Mo(110) with adsorbed TiF4 and no other surface species or termination layer, coverage 0.89 per nm², intact by rev-vdW-DF2 -> d_min(Ti_ads-Mo_surf) 2.65 Å
[Sr(C6H5O7)(H2O)5]− in water, dodecahedral, singlet, ligand bound by 1 alcohol OH and 2 carboxyl O, protonated at coordinated alcohol O; ligand, in any protonation state: citrate by B3LYP-D4/C-PCM with no outer waters -> highest harmonic vibrational frequency 3852 cm-1